Simulation summary

Au (Fm-3m, No. 225), (110)-oriented surface, 13.0 Å film / PBEsol+D3(BJ) (remark: doubtful: it includes the strain energy of another functional's geometry) / surface formation energy 2.46 J/m2 [observed: Au (Fm-3m): mean surface energy 1.39 J/m² (polycrystal)]
TiWCr2C2 (P4mm, No. 99), (110)-oriented surface, 8.5 Å film / RPBE (remark: doubtful: it includes the strain energy of another functional's geometry) / surface formation energy 1.74 J/m2
Y2Sc2InN5 (I4/mmm, No. 139), (110)-oriented surface, 9.5 Å film / DFT (LDA) (remark: doubtful: it includes the strain energy of another functional's geometry) / surface formation energy 1.15 J/m2
Ge2Sb2Se5 (Cm, No. 8), (010)-oriented surface, 11.2 Å film / DFT (LDA) / surface formation energy 0.27 J/m2
ordered Mg0.25Zn0.75O (Cm, No. 8), (010)-oriented surface, 6.5 Å film / PET-MAD-S 1.6 (machine-learned potential) / surface formation energy 1.25 J/m2
W2MoSi6 (C2/m, No. 12), (100)-oriented surface, 7.9 Å film / PET-MAD-S 1.6 (machine-learned potential) / surface formation energy 2.15 J/m2
PtNiGe2 (Pmn2_1, No. 31), (100)-oriented surface, 3.6 Å film / MACE-MPA-0 (machine-learned potential) / surface formation energy 0.92 J/m2
Ti3CN2 (P-3m1, No. 164), (10-10)-oriented surface, 10.4 Å film / DFT-PBE (remark: doubtful: it includes the strain energy of another functional's geometry) / surface formation energy 3.08 J/m2
ordered HgS0.2Se0.4Te0.4 (R3m, No. 160), (11-20)-oriented surface, 4.5 Å film / DFT-PBE / surface formation energy 0.06 J/m2
ordered InP0.6Sb0.4 (Imm2, No. 44), (100)-oriented surface, 4.3 Å film / PBEsol+D3(BJ) (remark: doubtful: it includes the strain energy of another functional's geometry) / surface formation energy 0.69 J/m2
Cs2O (R-3m, No. 166), (11-20)-oriented surface, 10.7 Å film / DFT-PBE / surface formation energy 0.15 J/m2
MoGeSi (I4mm, No. 107), (110)-oriented surface, 4.6 Å film / DFT (LDA) / surface formation energy 2.18 J/m2
TiCrN2 (P4/mmm), (110) surface, 6.2 Å film / SevenNet-0 (machine-learned potential) / surface formation energy 0.91 J/m2
α-quartz GeO2 (P3_221, No. 154), (0001)-oriented surface, 5.7 Å film / DFT (r2SCAN) / surface formation energy 1.91 J/m2
Si2GeN4 (P21/m), (010) surface, 4.4 Å film / DFT (LDA) / surface formation energy 2.97 J/m2
InTe (I4/mcm, No. 140), (101)-oriented surface, 5.4 Å film / SevenNet-0 (machine-learned potential) / surface formation energy 0.10 J/m2
B3N2P (P3m1, No. 156), (11-20)-oriented surface, 4.1 Å film / DFT (r2SCAN) (remark: doubtful: it includes the strain energy of another functional's geometry) / surface formation energy 1.09 J/m2
MoSi2-type Ti2Zn, (110)-oriented surface, 6.4 Å film / MACE-MPA-0 (machine-learned potential) / surface formation energy 1.59 J/m2
ScCoTeSe (P3m1, No. 156), (11-20)-oriented surface, 3.7 Å film / DFT (LDA) / surface formation energy 0.69 J/m2
Th2Ga (I4/mcm), (101) surface, 9.1 Å film / PET-MAD-S 1.6 (machine-learned potential) / surface formation energy 1.27 J/m2
ScAlN2 (P4/mmm), (110) surface, 8.5 Å film / DFT (LDA) / surface formation energy 1.28 J/m2
BaIn2Al2 (Imm2, No. 44), (010)-oriented surface, 7.1 Å film / PET-OMAD-S (machine-learned potential) / surface formation energy 0.64 J/m2
TiVWN3 (Amm2, No. 38), (010)-oriented surface, 8.5 Å film / DFT (LDA) (remark: doubtful: it includes the strain energy of another functional's geometry) / surface formation energy 3.48 J/m2
alpha-quartz SiO2, (10-10)-oriented surface, 11.4 Å film / SevenNet-0 (machine-learned potential) / surface formation energy 2.31 J/m2 [observed: surface energy 1.03 J/m² (quartz, (10-10) face)]